Calculated properties

We ran PBEsol on Mo3W5 (Pmm2) and found that its incompressibility is 301 GPa.
When CaIr2SiSn (I4mm, tetragonal) is calculated with PET-OMAD-S (machine-learned potential), the incompressibility is 115 GPa.
When MoIn2SbO8 (Cmmm, orthorhombic) is calculated with PBEsol (remark: not the ground state), the incompressibility is 180 GPa.
We ran MACE-MPA-0 (machine-learned potential) on ZrTa2VSi2 (Cm, monoclinic) and found that its incompressibility is 183 GPa.
When MoPd3 (I4/mmm, tetragonal) is calculated with HSE06, the incompressibility is 235 GPa.
We ran PET-OMat-S (machine-learned potential) on Lu3Pd6AgAu2 (C2/m) and found that its incompressibility is 129 GPa.
When Y3PtNi2 (P4/mmm, tetragonal) is calculated with PBEsol, the incompressibility is 102 GPa.
When TiTa4NbC6 (P3m1, trigonal) is calculated with PET-MAD-S 1.6 (machine-learned potential), the incompressibility is 247 GPa.
When BiSbS2Te (Cm) is calculated with PET-OMAD-S+D3(BJ) (machine-learned potential), the incompressibility is 47 GPa.
When CsRb2Au3Sb2 (R-3m, rhombohedral) is calculated with PBEsol, the incompressibility is 20 GPa.
We ran r2SCAN on Gd3Sc3TeO12 (R3, rhombohedral) and found that its incompressibility is 154 GPa.
When IrNiCuAl3 (P4mm) is calculated with PBEsol, the incompressibility is 179 GPa.
We ran PBEsol on Ta2W4Ti (R-3m, rhombohedral) and found that its incompressibility is 253 GPa.
When Zr4B2TeSe (P-6m2, hexagonal) is calculated with MACE-MPA-0 (machine-learned potential), the incompressibility is 142 GPa.
When NaGaH (R-3m, rhombohedral) is calculated with MACE-MPA-0 (machine-learned potential), the incompressibility is 30 GPa.
We ran rVV10 on AuTlI3Br (Cc) and found that its incompressibility is 17 GPa.
We ran r2SCAN on KNaLi2Be4Sb3P (Cm, monoclinic) and found that its incompressibility is 40 GPa.
When Cs4H3Br (Pmmm, orthorhombic) is calculated with LDA, the incompressibility is 13 GPa.
We ran PBEsol on HfPtZn (Cmcm, orthorhombic) and found that its incompressibility is 174 GPa.
When TaRuCoAl (P4mm) is calculated with PET-OMat-S (machine-learned potential), the incompressibility is 200 GPa.
When NiCuTe (P4/nmm, tetragonal) is calculated with MACE-MPA-0 (machine-learned potential), the incompressibility is 68 GPa.
We ran MACE-MPA-0 (machine-learned potential) on Y2Ir2Cu (Immm, orthorhombic) and found that its incompressibility is 112 GPa.
When NiPd2In3 (P-3m1, trigonal) is calculated with HSE12s, the incompressibility is 131 GPa.
We ran PBEsol on LaAl2Si2 (P-3m1, trigonal) and found that its incompressibility is 79 GPa.
We ran PET-OMAD-S (machine-learned potential) on MgGeN2 (magnesium germanium nitride) (P3m1, trigonal) and found that its incompressibility is 136 GPa.
We ran PBEsol on KNaZn2P2 (P-3m1, trigonal) and found that its incompressibility is 43 GPa.
When LaYO2 (R-3m, rhombohedral) is calculated with MACE-MPA-0 (machine-learned potential), the incompressibility is 102 GPa.
When CaPd5Si (P4/mmm, tetragonal) is calculated with SevenNet-l3i5 (machine-learned potential), the incompressibility is 121 GPa.
We ran PBEsol on Nb3W2Al (P4/mmm) and found that its incompressibility is 207 GPa.
We ran PBEsol on PtHgF6 (R-3, rhombohedral) and found that its incompressibility is 29 GPa.
We ran PBEsol on Sc4Ga2N (I4/mmm, tetragonal) and found that its incompressibility is 93 GPa.
When CsRb2As (Fm-3m, cubic) is calculated with PBEsol, the incompressibility is 14 GPa.